Simulation summary

## cobalt disilicide (CoSi$_{2}$) (Fm$\bar{3}$m, #225), freestanding (110) thin film (t = 0.75 nm), slab of 4 atomic layers, ordered N adlayer (5 atoms/nm²) on the top surface, 300 K, transport along [1$\bar{1}$0]
PBEsol on rescaled r2SCAN geometries results
remark: not checked against measurements
ballistic conductance normalised to width: 5.40 G₀/nm
Sharvin conductance per unit area: 0.557 ×10¹⁵ S/m²
area-normalized ballistic conductance relative to bulk: 0.693
electrical conductivity normalized to the bulk value for the same constant relaxation time: 0.443
ballistic conductance relative to the clean film along the same crystal direction: 0.739

## surface step CoH(PF$_{3}$)$_{4}$* + H* → Co(PF$_{3}$)$_{4}$* + H$_{2}$* on the Co/Si-terminated (100) face of CoSi
harmonic transition-state theory on RPBE//rev-vdW-DF2 results
log10 of the site-normalized forward rate constant in s⁻¹ at unit coverages, 200 °C: 12.3
log10 of the site-normalized forward rate constant in s⁻¹ at unit coverages, 300 °C: 12.5
log10 of the site-normalized forward rate constant in s⁻¹ at unit coverages, 400 °C: 12.7
lg(k$_{rev}$/s⁻¹) at 300 °C, site-normalised, unit coverages: 11.6

## the gas-phase reaction ZnMe(NHiPr) → ZnMe + NHiPr
r2SCAN-D4//PBE0-D3(BJ) results
remark: not checked against measurements
bond dissociation enthalpy, ΔH_298: 307.8 kJ/mol

## adsorbed Al(acac)(CH$_{3}$)$_{2}$ on cobalt (0001), acac: acetylacetonate
r2SCAN+rVV10//rev-vdW-DF2 results
remark: the same calculation in rev-vdW-DF2 missed its lab check on binding energies
harmonic ΔG$_{ads}$ at 200 °C, 10 Pa: 0.02 eV
harmonic ΔG$_{ads}$ at 300 °C, 10 Pa: 0.35 eV
harmonic ΔG$_{ads}$ at 400 °C, 10 Pa: 0.68 eV

## H_i near the HfO$_{2}$/SiO$_{2}$/Si$_{0.75}$Ge$_{0.25}$(001) interface (Si$_{0.75}$Ge$_{0.25}$ strained to Si), 0.6 Å into the amorphous SiO2 from interface 4, the lower (001) face of Si0.75Ge0.25 against SiO2, bonded to 2 Si at charge +1, bonded to 1 Si at charge -1
hybrid DFT (HSE06) results
remark: one site in one model; this method missed its lab check
isotropic 73Ge hyperfine parameter at the most spin-polarized atom in charge state 0: -110.5 MHz

## titanium disilicide (TiSi$_{2}$) (Cmcm, #63), O substituting for Si in an off-center position, Si (4c), 1NN: Si, 2.38 Å
RPBE results
remark: not checked against measurements
formation energy relative to the most stable O site in the extreme Ti-rich limit, where a native defect has zero formation energy: 0.00 eV
formation energy relative to the most stable O site in the extreme Si-rich limit, where a native defect has zero formation energy: 1.00 eV
E$_{f}$ − E$_{f}$,min for O sites at mid-range chemical potentials: 0.00 eV

## diamond cubic elemental silicon, arsenic in an interstitial position, charge -1, atom: Si with 1 As at 2.26 Å and 3 Si at 2.29 to 2.37 Å, 2.3 Å from the defect
HSE06 ΔSCF on r2SCAN geometries results
remark: such values missed their lab check; one k-point can split like atoms by about 0.3 eV; the frozen core may make Si's shifts 10 to 20% too large
Si 2p core-level binding energy shift from the defect-free crystal: -0.79 eV

## second intermediate in the aqueous cleavage of the Si-N bond of Si(NH2)2F-NHSiH3 (a cluster model of silicon nitride) by F⁻, 2 further explicit waters, etchant at 1 mol/L, associative path; at this point: adduct
ωB97M-V/SMD//B3LYP-D4 results
Wiberg bond order between the central Si and the leaving N: 0.74
net atomic charge of the silicon centre from intrinsic atomic orbitals: 1.81 e
IAO-derived partial atomic charge on the N being displaced: -1.19 e
Si-O WBO (newly formed bond): 0.72

## (10$\bar{1}$4) facet of CoCl$_{2}$, ligand transfer Cl* + HCOOH → HCOO* + HCl, which hands HCOO to a top Co atom (originally bonded to 5 Cl), periodic surface cell, 1.49 nm² in area
rev-vdW-DF2//r2SCAN+rVV10 results
remark: not checked against measurements
adsorption energy before reaction (negative if bound): -0.75 eV
energy change of reaction, separated reactants to products after desorption: 0.32 eV
energy change from the separated reactants to the products as adsorbed, desorption not included: 0.14 eV
desorption energy of the volatile product: 0.18 eV
energy of the separated products relative to the separated reactants, in the most stable surface configuration found: 0.22 eV

## bare W(110) vs. a-SiO$_{2}$ (4.1 OH/nm²), initial uptake of TaCl5 after the inhibitor (dimethylamino)trimethylsilane (100 Pa; a layer with a one-molecule gap in each cell wherever it stays), gas-phase precursor at a pressure of 10 Pa
transition-state theory on optB88-vdW//r2SCAN+rVV10 (no better than guessing on published processes) results
remark: r2SCAN+rVV10 missed its lab check on sticking probabilities; first steps on ideal surfaces, not a film's selectivity; one patch of a glass that a learned potential made; the slab has a lower form; this approach missed its lab check on selectivity; uptake on W(110) may be too high
decadic logarithm of the uptake rate ratio r(W(110))/r(SiO$_{2}$) at 250 °C: 3.4

## aqueous scission of the silicon–oxygen bond in Si(OSiH$_{3}$)$_{2}$F-OSiH$_{3}$ (a molecular model for SiO$_{2}$) by H$_{3}$PO$_{4}$ in the presence of H$_{3}$O⁺, microsolvated by 3 additional H2O, c(preassociated etchant) = 1 mol/L, associative path
r2SCAN-D4/SMD//B3LYP-D4 results
remark: this method missed its lab check; in ωB97M-V/SMD it lies below a neighboring minimum, so is no barrier from that side
G(TS2) − G(separated reactants) for H transfer at 25 °C: 49.3 kJ/mol

## SiHF$_{2}$ adsorbed on the Si-terminated NiSi$_{2}$(111) surface
r2SCAN+rVV10//rev-vdW-DF2 results
remark: the same calculation in rev-vdW-DF2 missed its lab check
ΔE$_{f}$ (vs. HF(g), SiH$_{4}$(g), H$_{2}$(g)): -3.27 eV